First-principles data

Crystal & Symmetry & Case & Method & Remark & Result \\
\hline
MnCo2Ga3 & P4/mmm & -2.4% biaxial strain in the (110) plane & r2SCAN & - & relative change in the (110) interplanar spacing 1.694 % \\
hafnium nitride (Hf4N) & Cmmm, orthorhombic & - & SCAN+rVV10 & - & electronic DOS in a window of about ±0.2 eV centered on the Fermi energy 0.434 states/eV per atom \\
cobalt boride (Co2B) & I4/mcm, tetragonal & at 8 GPa & PBEsol+DMFT & - & highest long-lived on-site d-electron moment in the paramagnetic (PM) phase 0.430 μ_B; max. instantaneous d moment 1.481 μ_B; quasiparticle mass enhancement 1/Z 1.733 \\
In4PN2Sb & P-4m2, tetragonal & - & r2SCAN & - & V/N 22.0 Å³/atom \\
ordered Si0.25Ge0.75 & R3m, rhombohedral & -3% biaxial strain in the (0001) plane & r2SCAN+rVV10 & - & computed lowest direct bandgap 1.174 eV \\
intermetallic TaVCrRu & P4mm, tetragonal & - & PBEsol & without LO-TO splitting & highest Γ-point phonon frequency 335 1/cm \\
Y2H2O2SeS & Pm, monoclinic & - & SevenNet-0 (machine-learned potential) & without LO-TO splitting & highest Γ-point phonon frequency 3261 1/cm \\
potassium sodium arsenide (KNa2As) & R3m, rhombohedral & on the lattice of KNa2P & WC & - & computed band gap 0.00 eV \\
SrGeCl6 & Fm-3m, cubic & - & r2SCAN & - & calculated density 2.234 g/cm^3; mean distance to the closest neighbouring atom 2.371 Å; lattice parameter a 10.35 Å; d_avg (Cl site to first-shell neighbours) 2.299 Å \\
nickel palladium sulfide (Ni2PdS4) & Cmmm, orthorhombic & at 12 GPa & optB86b-vdW & - & electronic DOS in a window of about ±0.2 eV centered on the Fermi energy 0.561 states/eV per atom \\
rubidium silver fluoride (Rb2AgF3) & Immm, orthorhombic & - & PBEsol & - & computed lowest direct bandgap 2.028 eV \\
ZnLi3 & I4/mmm & - & HSE06 & - & electronic DOS in a window of about ±0.2 eV centered on the Fermi energy 0.331 states/eV per atom; Fermi-surface average of v_F 9.824 10⁵ m/s \\
CuAuTe2 & P3m1 & - & HSE06 & - & computed band gap 0.00 eV \\
intermetallic BaMgInSn2 & I-4m2, tetragonal & - & HSE06 & - & electronic DOS in a window of about ±0.2 eV centered on the Fermi energy 0.338 states/eV per atom; Hill-averaged shear modulus G_H 13.55 GPa; Hill Young's modulus E_H 36.40 GPa; elastic modulus C11 63.34 GPa; elastic modulus C12 19.75 GPa; elastic modulus C13 30.88 GPa \\
AsNO & Cc, monoclinic & - & r2SCAN+D4 & - & average high-frequency dielectric constant 3.717; long-wavelength index of refraction (isotropic average) 1.928 \\
InTaO4 & Pnc2 & - & r2SCAN & - & calculated density 8.226 g/cm^3; mean distance to the closest neighbouring atom 1.950 Å; lattice parameter a 5.237 Å; b-axis lattice constant 4.804 Å; length of lattice vector c 5.773 Å; average Ta-site bond length (4 nearest neighbors) 1.923 Å \\
Na2GeCl4 & Cmmm, orthorhombic & - & PBEsol & - & average high-frequency dielectric constant 3.219; long-wavelength index of refraction (isotropic average) 1.794 \\
ordered Ta0.5Nb0.5Mo & C2/m, monoclinic & - & BEEF-vdW & - & V/N 16.9 Å³/atom \\
intermetallic FeGa & Pm-3m, cubic & on the lattice of FeAl & HSE06 & - & net magnetic moment μ 1.21 Bohr magnetons per atom \\
Ge6SiC & P3m1, trigonal & +0.75% biaxial strain in the (0001) plane & PET-OMAD-S (machine-learned potential) & - & V/N 19.8 Å³/atom \\
intermetallic TiIrCuGa & F-43m, cubic & - & PBEsol & - & electronic DOS in a window of about ±0.2 eV centered on the Fermi energy 0.827 states/eV per atom; Fermi-surface average of v_F 2.847 10⁵ m/s; Hill-averaged shear modulus G_H 33.86 GPa; Hill Young's modulus E_H 96.09 GPa; elastic modulus C11 203.8 GPa; elastic modulus C12 194.1 GPa \\
ordered GaAlTe2.5S0.5 & Cm, monoclinic & - & MACE-MPA-0+D3(BJ) (machine-learned potential) & - & K_0 32 GPa \\
GaSb3Se4Te2 & R3m, rhombohedral & +1.6% biaxial strain in the (0001) plane & r2SCAN+rVV10 & without LO-TO splitting & highest Γ-point phonon frequency 197 1/cm \\
sodium lithium phosphide (NaLi2P) & Fm-3m, cubic & - & PBEsol & - & V/N 14.9 Å³/atom \\